Computed values

CoPbLiH6 [#156] was studied in PBEsol, where its volume equals 9.4 Å³/atom.